First-principles data

Formula, Space group, Method, Calculated minimum direct energy gap [eV]
MgHfTa2O8, P2, PBEsol, 3.976